Simulation summary

ωB97X-D3(BJ) gives gaseous MgCl(NMe2)⁻ (doublet, anion of: chloro(dimethylamido)magnesium) a Mg-Cl internuclear distance of 2.319 Å, a Mg-N internuclear distance of 1.961 Å and a Cl–Mg–N angle of 115 °.